Computed values

Within DD-RSH-CAM, Er substituting for Al (Er_{Al}) in ordered Sc0.125Al0.875N [Cm] (ordered compound, not a random alloy, Wyckoff site 2a, 4 × N at d_avg = 1.91 Å) (remark: this charge state isn't settled) is found to have a shortest Er–N bond length, q = +1 of 2.15 Å, an erbium displacement from the lattice site in the +1 charge state of 0.13 Å, a shortest Er–N bond length, q = 0 of 2.17 Å, an erbium displacement from the lattice site in the 0 charge state of 0.06 Å, a shortest Er–N bond length, q = -1 of 2.18 Å and an erbium displacement from the lattice site in the -1 charge state of 0.16 Å. Er substituting for Ta (Er_{Ta}) in orthorhombic tantalum(V) nitride (substitutional on Wyckoff letter c (multiplicity 4), nitrogen coordination number 6, mean neighbour distance 2.08 Å) was studied in HSE06 (remark: this charge state isn't settled), where its shortest Er–N bond length, q = +4 equals 2.22 Å, its erbium displacement from the lattice site in the +4 charge state equals 2.37 Å, its shortest Er–N bond length, q = +3 equals 2.18 Å, its erbium displacement from the lattice site in the +3 charge state equals 0.19 Å, its shortest Er–N bond length, q = +2 equals 2.27 Å and its erbium displacement from the lattice site in the +2 charge state equals 0.25 Å.